First-principles data

- monoclinic In2Ga4P5Sb [Cm], Pb_Ga center (site 4 of 4), substituted fraction x = 1/12: WC (remark: doubtful: it includes the strain energy of another functional's geometry) substitution energy 1.8 eV
- tetragonal Cs2RbTiF6 [I4/m], Cl_F center (6-fold site), substituted fraction x = 1/18: DFT (PBEsol) substitution energy 2.0 eV